PBEsol+DMFT run on WTi3N4 (space group Pmm2) finished: largest lasting moment of a d shell in the paramagnet = 0.243 μB, largest instantaneous moment of a d shell = 1.449 μB, mass enhancement of the quasiparticles = 1.239
PBEsol+DMFT run on WTi (space group Fd-3m) finished: largest lasting moment of a d shell in the paramagnet = 0.260 μB, largest instantaneous moment of a d shell = 1.634 μB, mass enhancement of the quasiparticles = 1.164
PBEsol+DMFT run on CrB-type YCo finished: largest lasting moment of a d shell in the paramagnet = 0.268 μB, largest instantaneous moment of a d shell = 1.461 μB, mass enhancement of the quasiparticles = 1.411
PBEsol+DMFT run on Sr2RuAlO6 (space group Fm-3m), ε_biax = +1.5% in the (001) plane (remark: not the ground state) finished: largest lasting moment of a d shell in the paramagnet = 2.304 μB, largest instantaneous moment of a d shell = 2.626 μB
PBEsol+DMFT run on V2NiPd5 (space group I4/mmm) finished: largest lasting moment of a d shell in the paramagnet = 1.694 μB, largest instantaneous moment of a d shell = 2.432 μB, mass enhancement of the quasiparticles = 2.574
PBEsol+DMFT run on 3R-MoTe2 finished: largest lasting moment of a d shell in the paramagnet = 0.048 μB, largest instantaneous moment of a d shell = 1.787 μB
PBEsol+DMFT run on MoVSe4 (space group P-6m2) finished: largest lasting moment of a d shell in the paramagnet = 0.598 μB, largest instantaneous moment of a d shell = 1.871 μB, mass enhancement of the quasiparticles = 1.640
PBEsol+DMFT run on L21 ScPd2In finished: largest lasting moment of a d shell in the paramagnet = 0.015 μB, largest instantaneous moment of a d shell = 0.712 μB, mass enhancement of the quasiparticles = 1.010
PBEsol+DMFT run on MnFe3 (space group Pm-3m) finished: largest lasting moment of a d shell in the paramagnet = 3.026 μB, largest instantaneous moment of a d shell = 3.365 μB
PBEsol+DMFT run on Sc2TiAl (space group Fm-3m) finished: largest lasting moment of a d shell in the paramagnet = 1.938 μB, largest instantaneous moment of a d shell = 2.326 μB
PBEsol+DMFT run on TaMoGe2Si2 (space group C2/m) finished: largest lasting moment of a d shell in the paramagnet = 0.037 μB, largest instantaneous moment of a d shell = 1.722 μB, mass enhancement of the quasiparticles = 1.041
PBEsol+DMFT run on WNi8 (space group I4/mmm) finished: largest lasting moment of a d shell in the paramagnet = 0.151 μB, largest instantaneous moment of a d shell = 1.036 μB, mass enhancement of the quasiparticles = 1.640
PBEsol+DMFT run on ferroelectric LiNbO3 (space group R3c), ε_biax = +1% in the (0001) plane finished: largest lasting moment of a d shell in the paramagnet = 0.047 μB, largest instantaneous moment of a d shell = 1.360 μB
PBEsol+DMFT run on FeCd2Ag (space group P4/mmm) finished: largest lasting moment of a d shell in the paramagnet = 2.251 μB, largest instantaneous moment of a d shell = 2.507 μB
PBEsol+DMFT run on NbNi2 (space group I4/mmm) finished: largest lasting moment of a d shell in the paramagnet = 0.097 μB, largest instantaneous moment of a d shell = 1.746 μB, mass enhancement of the quasiparticles = 1.244
PBEsol+DMFT run on HfNb2AlC4 (space group Pmmm) finished: largest lasting moment of a d shell in the paramagnet = 0.000 μB, largest instantaneous moment of a d shell = 1.637 μB, mass enhancement of the quasiparticles = 1.033